We ran r²SCAN+rVV10 on PbCl2-type Cl2Sn and found that its elastic constant (C44) is 10.3 GPa, its elastic constant (C55) is 4.4 GPa and its elastic constant (C66) is 23.4 GPa.
When monoclinic Cu2H2KO10S2 (C2/m) is calculated with DFT (r2SCAN), the elastic constant (C46) is 3.3 GPa.
When monoclinic BiCa2IrO6 (P2_1/c) is calculated with DFT (r2SCAN), the elastic constant (C46) is 3.8 GPa.
When triclinic Ba6F34Mg11 (P-1) is calculated with DFT (r2SCAN), the elastic constant (C11) is 120 GPa, the elastic constant (C12) is 46.7 GPa, the elastic constant (C13) is 37.8 GPa, the elastic constant (C22) is 132 GPa, the elastic constant (C23) is 36.5 GPa and the elastic constant (C33) is 119 GPa.
We ran DFT (r2SCAN) on monoclinic Al3V2 (C2/m) and found that its elastic constant (C46) is -8.4 GPa.
We ran r²SCAN+rVV10 on orthorhombic AsCrSe3 (Pnma) and found that its elastic constant (C44) is 19.0 GPa, its elastic constant (C55) is 19.6 GPa and its elastic constant (C66) is 39.9 GPa.
We ran DFT (r2SCAN) on V12PtGa3 (Pmmm) and found that its elastic constant (C44) is 65.6 GPa, its elastic constant (C55) is 59.1 GPa and its elastic constant (C66) is 63.2 GPa.
When rhombohedral O12UY6 (R-3) is calculated with DFT (r2SCAN), the elastic constant (C15) is 5.3 GPa.